Calculations on MgSb4O8 (space group P-1) (on the lattice of MgBi4O8) with r2SCANh yield a calculated lowest direct bandgap of 2.797 eV and a median energy of optical excitations of 6.383 eV.
Calculations on Sn$_{5}$Ge$_{3}$O$_{8}$ (space group #99) ((001)-plane biaxial strain: +1.5%) with r2SCAN+rVV10 yield an ε$_{⊥}$ (normal to the (001) plane) of -1.105 %.
With DFT-r2SCAN, we obtain for PbZrO$_{3}$ (lead zirconate) (space group #148) (+1% strain applied along the [0001] axis) a calculated lowest direct bandgap of 4.048 eV.
With DFT-r2SCAN, we obtain for YPo (space group #194) a formation energy of -1.13 eV atom⁻¹.
Calculations on MoWIr6Ge8 (space group R3) (at 4 GPa) with DFT-r2SCAN yield an a-axis lattice constant of 6.961 Å, a unit-cell parameter c of 17.22 Å, a mass per unit volume of 13.88 g/cm³, a ⟨d$_{NN}$⟩ of 2.440 Å, a minimum first-shell coordination distance d$_{min}$ of Ir of 2.425 Å and a maximum distance from Ir to its first-shell neighbors of 2.497 Å.
With MACE-MPA-0 (machine-learned potential), we obtain for Ru$_{2}$Sb$_{3}$ (space group #167) a lowest optical phonon frequency at Γ (imaginary shown as negative) of -39.89 cm^-1.
Calculations on Na$_{3}$Mn$_{2}$BiO$_{6}$ (space group #5) ((001)-plane biaxial strain: +0.75%) with DFT-PBEsol yield a net magnetic moment μ of 0.00 μB per atom.
Calculations on BiAsS$_{4}$ (space group #82) with DFT-PBEsol yield a formation energy of -0.06 eV atom⁻¹.
With PET-MAD-S 1.6 (machine-learned potential), we obtain for Y2Sc2BiS3 (space group Cmmm) a volume per atom of 21.8 Å3/atom.
With DFT-PBEsol, we obtain for CdIrSn2 (space group Cmcm) a reflectance R at λ = 589 nm of 54.36 %, an optical constant n at 589 nm of 3.583, an optical extinction coefficient at a wavelength of 589 nm of 3.224, an optical constant n at 193 nm of 0.986 and an optical extinction coefficient at a wavelength of 193 nm of 2.368.
Calculations on Ba6MgHg (space group I4/mmm) with PET-OMat-S (machine-learned potential) yield a Voigt–Reuss–Hill shear modulus of 7.11 GPa, a Hill Young's modulus E$_{H}$ of 17.45 GPa, a C11 of 19.29 GPa, a C12 of 7.25 GPa, a C13 of 6.46 GPa and a C33 of 17.41 GPa.
With DFT-r2SCAN, we obtain for Cd2SSe (space group P3m1) an a-axis lattice constant of 4.254 Å, a unit-cell parameter c of 13.86 Å, a mass per unit volume of 5.134 g/cm³, a ⟨d$_{NN}$⟩ of 2.585 Å, a minimum first-shell coordination distance d$_{min}$ of S of 2.550 Å and a maximum distance from S to its first-shell neighbors of 2.574 Å.